Calculated properties

Compound & System & Functional & Remark & Ec − ε(+/-) [eV] \\
\hline
N on O's site in amorphous InGaZnO4 (cooled at 3 K/ps) & at an O site originally bonded to In at 2.06 Å, In at 2.09 Å, In at 2.10 Å & HSE & a learned potential made the glass; not checked against measurements, and a related check on crystals missed; the RPA puts such levels lower in energy; one site in one model & 0.80 \\